Computed values

1. Lu2AlGaO6 (R3): r2SCAN meta-GGA calculated band gap 5.24 eV
2. Ni1 Ti2 (Fm-3m, No. 225), neutral Ni vacancy defect (VNi), 24-atom host supercell: GGA-PBEsol mean radial shift ⟨Δr⟩ of the defect's first neighbours (negative if inward) -0.091 Å, maximum change in position of a host atom 0.091 Å
3. alpha-quartz GeO<sub>2</sub> (P3<sub>2</sub>21, No. 154), N substituting for O (NO), 5.56% N doping: GGA-PBE (remark: doubtful) calculated largest energy gap near the Fermi level 1.451 eV [experimental value: undoped GeO2 (hexagonal, quartz type, P3121): band gap 6.6 eV]
4. antifluorite Na2Se (Fm-3m): r2SCAN meta-GGA calculated direct band gap 2.701 eV